First-principles data

AsTe₃ (#11), ISPIN = 1
functional: r2SCAN+rVV10
energy of formation: 0.07 eV per atom

SrCa₇O₈ (#225)
functional: r2SCAN+rVV10
energy of formation: -3.23 eV per atom

LiIrSe₂ (#164)
functional: r2SCAN+rVV10
energy of formation: -0.75 eV per atom

KLa₂PTe₂ (#164)
functional: r2SCAN+rVV10
energy of formation: -1.73 eV per atom